Crystal & Symmetry & Case & Theory & Result \\
\hline
ZrTiPd2Si4 & Pm & +0.75% biaxial strain in the (001) plane & r2SCAN & longest distance from Ti to its first shell of neighbours 2.910 Å; strain normal to the (001) plane -1.244 % \\
Hf$_{2}$Ti$_{2}$SnS$_{10}$ & C2/m & +2.4% isotropic strain within the (100) plane & r²SCAN+D3(BJ) & longest distance from Ti to its first shell of neighbours 2.504 Å; strain normal to the (100) plane -1.473 % \\